Computed values

r2SCAN run on SrVCoP₂ (I-4m2), Cu incorporated on the Co sublattice, 1-in-5 replacement finished: lattice constant a = 3.841 Å, unit-cell parameter c = 12.20 Å, mean dopant–neighbour distance over the 4 closest atoms = 2.382 Å, ΔV_atom/V_atom = 0.763 %
PET-MAD-S 1.6 (machine-learned potential) run on Cu₇In₆ (R-3m), (10-11)-oriented surface, 8.9 Å thick layer finished: E_surf = 0.7 J m-2
HSE06 run on MgCN₂ (R-3m), (10-10)-oriented surface, 4.7 Å thick layer (remark: doubtful: it includes the strain energy of another functional's geometry) finished: E_surf = 1.5 J m-2
LDA run on CaMg₂Cu₂ (Cmc2₁), (110)-oriented surface, 8.1 Å thick layer finished: theoretical VBM–CBM gap = 0.0 eV
HISS run on Ti₆Sn₂Pt (P-62m) finished: volume = 18 Å³ per atom
r²SCAN+SOC run on Nb₂CSe₂, N incorporated on the C sublattice in a sheet, 1-in-9 replacement (remark: doubtful: it includes the strain energy of another functional's geometry) finished: substitution energy E_sub = -0.9 eV
r2SCAN run on HfTe (P-6m2), (11-20)-oriented surface, 7.4 Å thick layer finished: average nearest-neighbour interatomic distance = 2.837 Å, distance between the top and bottom atomic planes of the slab = 6.366 Å, closest atom–atom distance = 2.799 Å
PBEsol run on ScAgSe2 (P-3m1), (10-10) surface, 10.0 Å film finished: theoretical smallest direct gap = 0.576 eV
HSE06 run on MnFe₂Pt (I4/mmm), (100)-oriented surface, 7.2 Å thick layer (remark: not the ground state) finished: theoretical VBM–CBM gap = 0.0 eV
r2SCAN run on BeAg₂GeSe₄ (I-4), Cl incorporated on the Se sublattice, 1-in-16 replacement finished: substitution energy E_sub = -0.1 eV
r2SCAN run on La₈GeP₃Te₄ (R-3m), I incorporated on the Te sublattice (site 1 of 2), 1-in-8 replacement finished: average DOS within approximately ±0.4 eV of the Fermi level = 0.397 states/eV per atom
HSE06 run on CaYRh₄Ge₄ (P4/mmm), Zr incorporated on the Y sublattice, 1-in-4 replacement finished: substitution energy E_sub = 1.2 eV
HSE06+D3 run on SiSe₂ (P2₁/c) finished: theoretical largest energy gap near the Fermi level = 3.449 eV, theoretical energy separation between the highest filled and lowest empty states = 3.449 eV [measured: SiSe2 (phase not stated): band gap = 2.4 eV]
vdW-DF-cx run on YIrBi (P-62m), (10-10) surface, 19.7 Å film finished: average DOS within approximately ±0.2 eV of the Fermi level = 0.564 states/eV per atom
r2SCAN run on TiNi₃Si₄ (Pm) finished: average DOS within approximately ±0.4 eV of the Fermi level = 0.498 states/eV per atom
PBEsol run on InGa2B2P5 (R3m) (remark: without LO-TO splitting) finished: highest Γ-point phonon frequency = 719 cm⁻¹